DFT results

orthorhombic MgLa2 (Cmcm, #63) (under biaxial strain of -1% in the (001) plane) was studied in PBEsol, where its average DOS within approximately ±0.2 eV of the Fermi level equals 1.071 states/eV per atom, its elastic strain energy equals 1.215 meV atom⁻¹ and its half-trace of the in-plane stress tensor (compression negative) equals -0.655 GPa.
trigonal Zr3Se5Te (P3m1, #156) was studied in vdW-DF-cx, where its average DOS within approximately ±0.2 eV of the Fermi level equals 0.178 states/eV per atom.
tetragonal Sc2AuAl (P4/mmm, #123) was studied in LAK, where its average DOS within approximately ±0.2 eV of the Fermi level equals 0.496 states/eV per atom and its avg. Fermi velocity v_F equals 4.689 10⁵ m/s.
orthorhombic Nb2ZrC3 (Immm, #71) was studied in PBEsol, where its average DOS within approximately ±0.2 eV of the Fermi level equals 0.320 states/eV per atom, its free-carrier plasma energy averaged over all directions equals 6.082 eV and its directionally averaged resistivity–mean free path product equals 9.666 10⁻¹⁶ Ω m².
Within HSE12s, hexagonal BaNi3Cu2 (P6/mmm, #191) is found to have an average DOS within approximately ±0.2 eV of the Fermi level of 0.355 states/eV per atom.
GaAu2Sb (R-3m) was studied in LAK, where its average DOS within approximately ±0.2 eV of the Fermi level equals 0.406 states/eV per atom and its avg. Fermi velocity v_F equals 11.54 10⁵ m/s.
Within HSE06, tetragonal SrPt2B2C (I4/mmm, #139) is found to have an average DOS within approximately ±0.2 eV of the Fermi level of 0.120 states/eV per atom.
tetragonal BaPdGe3 (I4mm, #107) (ε_[110] = -2%, uniaxial) was studied in HISS, where its average DOS within approximately ±0.2 eV of the Fermi level equals 0.304 states/eV per atom, its elastic strain energy equals 3.123 meV atom⁻¹ and its uniaxial stress σ (positive in tension) equals -2.235 GPa.
Within r²SCAN, cubic HfZrMoCu (F-43m, #216) is found to have an average DOS within approximately ±0.2 eV of the Fermi level of 0.672 states/eV per atom, an avg. Fermi velocity v_F of 4.325 10⁵ m/s, a free-carrier plasma energy averaged over all directions of 4.700 eV and a directionally averaged resistivity–mean free path product of 10.67 10⁻¹⁶ Ω m².
Within r²SCAN+D4, monoclinic InGa3Sb3As (Cm, #8) is found to have an average DOS within approximately ±0.2 eV of the Fermi level of 0.019 states/eV per atom.
Within LDA, LaCuPb (P63mc) (on the lattice of LaAgPb) is found to have an average DOS within approximately ±0.2 eV of the Fermi level of 0.187 states/eV per atom.
rhombohedral NbTa2C2 (R-3m, #166) was studied in r²SCAN+SOC, where its average DOS within approximately ±0.2 eV of the Fermi level equals 0.296 states/eV per atom.
rhombohedral gallium antimonide (R-3m, #166) was studied in AM05, where its average DOS within approximately ±0.2 eV of the Fermi level equals 0.038 states/eV per atom.
Within PBEsol+SOC, NbNi2Sn (Fm-3m) is found to have an average DOS within approximately ±0.2 eV of the Fermi level of 0.601 states/eV per atom.
Within r²SCAN+SOC, orthorhombic SnGe (Pmm2, #25) is found to have an average DOS within approximately ±0.2 eV of the Fermi level of 0.049 states/eV per atom.
tetragonal Sr2Cr2OS2F2 (I4/mmm, #139) (12 GPa) was studied in r²SCAN, where its average DOS within approximately ±0.2 eV of the Fermi level equals 0.252 states/eV per atom, its spin polarisation near the Fermi level equals 76.71 % and its maximum local spin moment equals 3.110 μB.
hexagonal molybdenum phosphide (P-6m2, #187) (under biaxial strain of +3% in the (11-20) plane) was studied in PBEsol, where its average DOS within approximately ±0.2 eV of the Fermi level equals 0.405 states/eV per atom, its avg. Fermi velocity v_F equals 6.079 10⁵ m/s, its elastic strain energy equals 36.88 meV atom⁻¹ and its half-trace of the in-plane stress tensor (compression negative) equals 13.51 GPa.
Within AM05, hexagonal Sc3ZnGa3Ge2 (P-62m, #189) is found to have an average DOS within approximately ±0.2 eV of the Fermi level of 0.449 states/eV per atom.
Within r²SCAN+SOC, tetragonal CsCd4Bi3 (P4/mmm, #123) is found to have an average DOS within approximately ±0.2 eV of the Fermi level of 0.119 states/eV per atom.
SrZnAg (P-6m2) was studied in LDA, where its average DOS within approximately ±0.2 eV of the Fermi level equals 0.585 states/eV per atom and its avg. Fermi velocity v_F equals 5.886 10⁵ m/s.
cubic CaCu4In (F-43m, #216) (ε_[001] = +0.75%, uniaxial) was studied in LDA (VWN), where its average DOS within approximately ±0.2 eV of the Fermi level equals 0.473 states/eV per atom.
YTiPO (P4/nmm) (on the lattice of YRuPO) was studied in HSE06, where its average DOS within approximately ±0.2 eV of the Fermi level equals 0.302 states/eV per atom.
Within r²SCAN+D3(BJ)-ATM, trigonal Sc6O (P-31m, #162) (ε_[0001] = -1.5%, uniaxial) is found to have an average DOS within approximately ±0.2 eV of the Fermi level of 1.387 states/eV per atom, an elastic strain energy of 1.594 meV atom⁻¹ and a uniaxial stress σ (positive in tension) of -1.846 GPa.
Within HSE12s, rhombohedral Y2Cu3Si (R-3m, #166) is found to have an average DOS within approximately ±0.2 eV of the Fermi level of 0.499 states/eV per atom.